Formula & Symmetry & System & Functional & Result \\
\hline
Ru2CuAl3 & Cmmm & - & PBEsol+DMFT & maximum dynamically screened moment of a d shell in the paramagnetic state 0.054 μB; largest instantaneous d-shell magnetic moment 1.352 μB; effective mass enhancement 1.077 \\
LaHf2Ni & P4/mmm & - & PBEsol+DMFT & maximum dynamically screened moment of a d shell in the paramagnetic state 0.119 μB; largest instantaneous d-shell magnetic moment 1.055 μB; effective mass enhancement 1.088 \\
NbTaC & P21/m & - & PBEsol+DMFT & maximum dynamically screened moment of a d shell in the paramagnetic state 0.000 μB; largest instantaneous d-shell magnetic moment 1.680 μB; effective mass enhancement 1.044 \\
HfZr2VN4 & P2/m & - & PBEsol+DMFT & maximum dynamically screened moment of a d shell in the paramagnetic state 1.837 μB; largest instantaneous d-shell magnetic moment 2.366 μB \\
NbPS & Immm & - & PBEsol+DMFT & maximum dynamically screened moment of a d shell in the paramagnetic state 0.104 μB; largest instantaneous d-shell magnetic moment 1.660 μB; effective mass enhancement 1.090 \\
PdNiO2 & R-3m & - & PBEsol+DMFT & maximum dynamically screened moment of a d shell in the paramagnetic state 1.051 μB; largest instantaneous d-shell magnetic moment 1.524 μB; effective mass enhancement 3.068 \\
CuSiSO2 & Pmc21 & at 1 GPa & PBEsol+DMFT & maximum dynamically screened moment of a d shell in the paramagnetic state 0.052 μB; largest instantaneous d-shell magnetic moment 0.403 μB; effective mass enhancement 1.028 \\
Zr2TiN & Immm & - & PBEsol+DMFT & maximum dynamically screened moment of a d shell in the paramagnetic state 0.149 μB; largest instantaneous d-shell magnetic moment 1.552 μB; effective mass enhancement 1.087 \\
ZrPtNi4 & F-43m & - & PBEsol+DMFT & maximum dynamically screened moment of a d shell in the paramagnetic state 0.163 μB; largest instantaneous d-shell magnetic moment 1.027 μB; effective mass enhancement 1.568 \\
LaRuRh & Imma & - & PBEsol+DMFT & maximum dynamically screened moment of a d shell in the paramagnetic state 0.130 μB; largest instantaneous d-shell magnetic moment 1.573 μB; effective mass enhancement 1.183 \\
Ta4Cr3 & P6/mmm & uniaxial strain ∥ [0001]: +1.2% & PBEsol+DMFT & maximum dynamically screened moment of a d shell in the paramagnetic state 0.207 μB; largest instantaneous d-shell magnetic moment 1.984 μB; effective mass enhancement 1.146 \\
Ta3Ru & Immm & - & PBEsol+DMFT & maximum dynamically screened moment of a d shell in the paramagnetic state 0.024 μB; largest instantaneous d-shell magnetic moment 1.513 μB; effective mass enhancement 1.023 \\